Compound; Case; Theory; Remark; Core-level C 1s binding-energy shift (relative to C bonded to 3 H and C in gaseous Ru(EtCp)(dmpd), 1.52 Å from its heavy neighbour) [eV]
hydroxyl-covered monoclinic HfO2(-111) with OH densities of 2.3 nm⁻² (terminal) and 2.3 nm⁻² (bridging); "C atom (in C7H9Ru; bonded to 3 H and C) of the adsorbed product of the step O-H* + Ru(EtCp)(dmpd) → O-Ru(EtCp)* + Hdmpd (dmpd = 2,4-dimethylpentadienyl), adsorbed at an areal density of 0.76/nm²"; PBEsol ΔSCF on r2SCAN+rVV10 geometries; "not checked against measurements; the product may have lower forms"; -0.52